We ran DFT (PBEsol) on In2Al2N3P (space group No. 8) and found that its unit-cell parameter a is 12.70 Å, its lattice constant b is 3.501 Å and its unit-cell parameter c is 6.018 Å.